## YTiN2 (space group R-3m)
r2SCAN+D3(BJ)-ATM results
density of states within about 0.2 eV of the Fermi level: 0.319 states/eV per atom
mean Fermi velocity: 5.889 10⁵ m/s

## TiPdZn2 (space group F-43m)
SCAN+rVV10 results
density of states within about 0.2 eV of the Fermi level: 0.437 states/eV per atom
mean Fermi velocity: 3.374 10⁵ m/s

## Au3Si (space group Pmm2)
HSE06 results
density of states within about 0.2 eV of the Fermi level: 0.247 states/eV per atom
mean Fermi velocity: 11.21 10⁵ m/s

## PdGe (space group P213)
LDA results
remark: doubtful: the average over energy may be far from the value at the Fermi level itself, and can even change the other way
density of states within about 0.2 eV of the Fermi level: 0.293 states/eV per atom

## YPtAuAg (space group I-4m2), under uniaxial strain of +1% in the [001] direction
HSE06 results
density of states within about 0.2 eV of the Fermi level: 0.297 states/eV per atom
mean Fermi velocity: 6.999 10⁵ m/s
energy relative to the unstrained cell: 0.783 meV/atom
uniaxial stress, positive in tension: 1.336 GPa

## CaCuAgSi2 (space group I-4m2)
PBEsol results
density of states within about 0.2 eV of the Fermi level: 0.286 states/eV per atom
shear modulus (Hill average): 50.40 GPa
Young's modulus (Hill average): 128.6 GPa
elastic constant C11: 162.3 GPa
elastic constant C12: 38.99 GPa
elastic constant C13: 72.10 GPa

## CaPtGeH (space group P4/nmm)
BEEF-vdW results
density of states within about 0.2 eV of the Fermi level: 0.389 states/eV per atom

## NbCu3 (space group I4/mmm)
r²SCAN results
density of states within about 0.2 eV of the Fermi level: 0.358 states/eV per atom
mean Fermi velocity: 4.214 10⁵ m/s
shear modulus (Hill average): 53.71 GPa
Young's modulus (Hill average): 146.3 GPa
elastic constant C11: 284.4 GPa
elastic constant C12: 81.07 GPa

## Ta2AlCo5 (space group C222)
LDA results
density of states within about 0.2 eV of the Fermi level: 1.021 states/eV per atom
spin polarisation near the Fermi level: -20.77 %
largest spin moment on one atom: 0.795 μB

## Sr2Cu2In (space group Immm)
LDA results
density of states within about 0.2 eV of the Fermi level: 0.568 states/eV per atom
Drude plasma energy (mean over directions): 3.960 eV
resistivity times mean free path, ρλ (mean over directions): 18.24 10⁻¹⁶ Ω m²

## VWIrNi (space group Pmmm)
PBEsol results
density of states within about 0.2 eV of the Fermi level: 0.588 states/eV per atom
mean Fermi velocity: 4.702 10⁵ m/s
shear modulus (Hill average): 140.6 GPa
Young's modulus (Hill average): 364.0 GPa
Drude plasma energy (mean over directions): 5.660 eV
resistivity times mean free path, ρλ (mean over directions): 8.784 10⁻¹⁶ Ω m²

## Nb3Ta2Mo (space group Amm2)
r²SCAN results
density of states within about 0.2 eV of the Fermi level: 1.128 states/eV per atom
Drude plasma energy (mean over directions): 7.108 eV
resistivity times mean free path, ρλ (mean over directions): 5.666 10⁻¹⁶ Ω m²

## ScZrCu4Ga2 (space group P-6m2)
mBEEF results
density of states within about 0.2 eV of the Fermi level: 0.408 states/eV per atom

## CrRh2 (space group P6_3/mmc), ε_biax = +2% in the (11-20) plane
r2SCAN+rVV10 results
density of states within about 0.2 eV of the Fermi level: 0.781 states/eV per atom
energy relative to the unstrained cell: 17.53 meV/atom
mean in-plane stress, positive in tension: 10.51 GPa

## Ti4CuC2Sb (space group P-6m2)
vdW-DF2 results
density of states within about 0.2 eV of the Fermi level: 0.920 states/eV per atom

## Rh2PdSi2 (space group P4/mbm)
LDA results
density of states within about 0.2 eV of the Fermi level: 0.384 states/eV per atom

## Ba2MgInZn2Ga4 (space group C222)
r2SCAN+rVV10+SOC results
remark: doubtful
density of states within about 0.2 eV of the Fermi level: 0.395 states/eV per atom

## ScZrRuPt (space group F-43m)
MS2 results
density of states within about 0.2 eV of the Fermi level: 0.731 states/eV per atom
mean Fermi velocity: 4.394 10⁵ m/s

## InSn (space group P-1)
HISS+SOC results
density of states within about 0.2 eV of the Fermi level: 0.412 states/eV per atom
mean Fermi velocity: 14.25 10⁵ m/s

## Zr2CS MAX phase (space group P63/mmc), +1.5% biaxial strain in the (10-10) plane
AM05 results
density of states within about 0.2 eV of the Fermi level: 0.214 states/eV per atom

## TiNi2Si (space group Fm-3m)
r²SCAN results
density of states within about 0.2 eV of the Fermi level: 0.578 states/eV per atom
mean Fermi velocity: 3.216 10⁵ m/s

## Pd4CuIn3 (space group P4/mmm)
HSE06 results
density of states within about 0.2 eV of the Fermi level: 0.284 states/eV per atom

## ordered Zr2.5Ti0.5Sn (space group I4/mmm), strained +1.5% in shear between [001] and [110]
LDA (VWN) results
density of states within about 0.2 eV of the Fermi level: 1.340 states/eV per atom

## CaCrMnP2 (space group I-4m2)
HSE06 results
remark: doubtful: it relaxed to a cell whose proportions differ from the given one's by over 8%
density of states within about 0.2 eV of the Fermi level: 0.338 states/eV per atom
spin polarisation near the Fermi level: 18.78 %
shear modulus (Hill average): 26.38 GPa
Young's modulus (Hill average): 64.23 GPa
elastic constant C11: 133.8 GPa
elastic constant C12: 13.39 GPa

## Nb3Mo4 (space group R-3m)
mBEEF results
density of states within about 0.2 eV of the Fermi level: 0.510 states/eV per atom

## MgGe2 (space group R-3m)
HSE06 results
density of states within about 0.2 eV of the Fermi level: 0.225 states/eV per atom
mean Fermi velocity: 8.267 10⁵ m/s

## Ir2PtNi (space group I-4m2), ε_biax = +0.75% in the (001) plane
WC results
density of states within about 0.2 eV of the Fermi level: 1.194 states/eV per atom
mean Fermi velocity: 3.339 10⁵ m/s

## ordered Ge0.5Si1.5C3 (space group Cm), at 10 gigapascals
GFN1-xTB (tight binding) results
remark: doubtful: it relaxed to a cell whose proportions differ from the given one's by over 8%
density of states within about 0.2 eV of the Fermi level: 0.358 states/eV per atom

## CaIrSn (space group P4/nmm), at 3 gigapascals
HSE06 results
density of states within about 0.2 eV of the Fermi level: 0.367 states/eV per atom

## YPd2Sn (space group Fm-3m), at 2.5 gigapascals
HSE06 results
density of states within about 0.2 eV of the Fermi level: 0.399 states/eV per atom
mean Fermi velocity: 6.385 10⁵ m/s

## RuPt2Cd (space group P4/mmm)
HISS results
density of states within about 0.2 eV of the Fermi level: 0.420 states/eV per atom
mean Fermi velocity: 6.792 10⁵ m/s

## NiAl2 (space group Cmmm)
PBEsol results
density of states within about 0.2 eV of the Fermi level: 0.415 states/eV per atom